Hf6AlGaN (No. 156) was studied in HISS, where its calculated E_gap equals 0.00 eV.
Within MACE-MPA-0 (machine-learned potential), In2CuCrS4 (No. 38) is found to have a ΔE_f of -0.40 eV/atom.
Within PBEsol+DMFT, Ta4FeCu3 (P4/mmm) is found to have a largest long-lived d-shell local moment in the paramagnetic state of 0.416 μ_B, a largest instantaneous d-shell magnetic moment of 1.754 μ_B and a QP mass enhancement of 1.094.
Within GGA-PBEsol, Mg4Hg2STe5 (No. 156) (pressurized to 3 GPa) is found to have an electronic DOS in a window of about ±0.4 eV centered on the Fermi energy of 0.291 states/eV per atom.
Ni3PdAu4Bi8 (P-3m1) was studied in GGA-PBEsol, where its calculated E_gap equals 0.00 eV.
Within GGA-PBEsol, Rb2K2CdP2 (No. 166) is found to have a ΔE_f of -0.31 eV/atom.
Within HSE, spinel CdIn2O4 (Fd-3m) (at 12 GPa) is found to have a calculated direct gap E_g,dir of 2.932 eV.
Within GGA-PBEsol, calcium disulfide (No. 33) is found to have an atomic volume of 21.8 Å^3/atom.